Computed values

Within LDA, monoclinic ordered HfSnS1.5Se2.5 (#6) is found to have a computed bandgap of 0.0 eV.

A (10-10)-cut slab of AgGeTi (thickness: approx. 12 Å, indexing: ordered cell) was studied in PBE, where its a-axis lattice constant equals 3.902 Å, its length of lattice vector b equals 6.739 Å, its mean nearest-neighbour distance equals 2.609 Å and its out-of-plane distance between the outermost atoms equals 9.948 Å.

monoclinic InSe was studied in PBE+D3(BJ), where its average volume per atom equals 26 Å3/atom.

tetragonal ordered PbHf0.5Ti0.5O3 (#99) was studied in MACE-MPA-0+D3(BJ) (machine-learned potential), where its average volume per atom equals 13 Å3/atom.